DFT results

Calculations on the elementary step SiH2I2* → SiH2I* + I* on NbSi2(10-12) (Si termination) with CH3O pre-adsorbed at 7.8 per nm² (cell cross-section 1.53 nm^2) with r2SCAN+rVV10//rev-vdW-DF2 (remark: the same calculation in rev-vdW-DF2 missed its lab check on clean surfaces' barriers; the saddle has no imaginary mode on a rigid slab; the surface itself rearranges; the layer rearranges into a higher form than its reference, and a lower one may exist; it binds differently on the clean surface) yield a change in transition-state energy from the clean surface, with both energies relative to the gas of 4.03 eV.

With r2SCAN+rVV10, we obtain for one N2 molecule in amorphous InGaZnO4 (at one cell's bottleneck, centred 0.66 Å from the nearest atom of the undisturbed glass, closest contact N to Zn 2.24 Å) (remark: not checked against measurements; a learned potential made the glass; bonds of the glass change; one of the path's saddles is unconfirmed, so the barrier may be too low; a lower path may be missing) a permeation barrier (highest point on the lowest-barrier path through the glass, relative to the free gas) of 3.57 eV, an overall diffusion barrier along the optimal minimum-energy path (MEP) through the glass, referenced to the lowest-energy site of 2.45 eV and a zero-point energy (ZPE) correction to the energy barrier for permeation of 0.05 eV.

With optB88-vdW//rev-vdW-DF2, we obtain for Ni(CO)4 adsorbed on Al/Ni-terminated NiAl(110) (remark: the same calculation in rev-vdW-DF2 missed its lab check) an adsorption energy, with more negative values meaning stronger binding of -1.66 eV and a formation energy w.r.t. Ni(s) + CH4(g) + H2O(g) + H2(g) of 6.11 eV.

With r2SCAN+rVV10, we obtain for the removal of one surface atom as MgF2(g) on fluorinated MgO(111) with 13.1 bridging fluorine atoms per nm², after uptake of 1.1 HF per nm² (0.92 nm^2 surface supercell) (remark: not checked against measurements; an upper bound) a lowest-energy removal cost among the sites examined, any ligands taken off the surface of 5.64 eV.

With r²SCAN, we obtain for Cl at a vacancy trap on the O sublattice of O2 Ru1 [P4_2/mnm, no. 136] (chlorine with 3 Ru and 5 O in its coordination shell) (remark: not checked against measurements; run without spin, though r2SCAN would give the crystal moments) an interstitial Cl–vacancy binding energy without zero-point correction (positive = attractive) of 6.41 eV and a ZPE-corrected binding energy of interstitial chlorine to the vacancy (positive for attraction) of 6.40 eV.

Calculations on the reaction Ti(CH3CH(CH3)O)4(g) + 5 AlH(CH3)2(g) → TiAl(s) + 4 Al(CH3CH(CH3)O)(CH3)2(g) + 3/2 H2(g) + 2 CH4(g) with ωB97M(2) with measured sublimation enthalpies and rev-vdW-DF2's formation energy of the solid (remark: the same calculation in ωB97M-V missed its lab check) yield a heat of reaction at 298 K (ΔH) of -3.78 eV.

Calculations on 2H-MoS2 (P63/mmc) with F on 2.08% of the S sites (7.7×10²⁰ cm⁻³) (bulk layered crystal, periodic array of neutral dopants, at the undoped r2SCAN+rVV10 lattice, site symmetry m, no spin-orbit coupling) with TASK on r2SCAN+rVV10 geometries (remark: not checked against measurements; another form is close in energy, and other methods may prefer it) yield a change in energy on doping of the lowest component of the split majority-spin conduction band edge of -0.151 eV, a spectral weight of the lowest majority-spin level of the split conduction band minimum of 8 %, a doping-induced shift of the second-lowest sublevel of the split conduction band edge (majority spin) of -0.004 eV, a spectral weight of level 2 (second-lowest in energy) of the split conduction band edge, majority spin of 73 %, a change on doping of the energy of the third-lowest level split off the conduction band edge, majority-spin channel of 0.139 eV and a spectral weight of the third-lowest CBM-derived level (majority spin) of 9 %.

With transition-state theory on r2SCAN+rVV10, we obtain for the etch step (*Ge)2(*GeH)Ge(OH) + HF(g) → (*Ge)2(*GeH)GeF + H2O(g) (HF replacing OH) on Ge(100)-(2×1), with one OH and one H on each dimer, and every OH on the same side of the row (at the Ge that starts bonded to O at 1.80, Ge at 2.44, Ge at 2.45 and Ge at 2.52 Å, whose 1.80 Å bond breaks, 1.28 nm² cell) (remark: this method missed its lab check on barriers) a log10(r/s⁻¹) for barrier crossing per vacant site from the gas at 1 Torr and 250 °C of 4.1, a log10(r/s⁻¹) for barrier crossing per vacant site from the gas at 1 Torr and 600 °C of 3.2, a log₁₀ of the surface reaction rate constant k (s⁻¹) from the adsorbed state at 25 °C of 2.9, a log₁₀ of the surface reaction rate constant k (s⁻¹) from the adsorbed state at 250 °C of 6.8 and a log₁₀ of the surface reaction rate constant k (s⁻¹) from the adsorbed state at 600 °C of 8.9.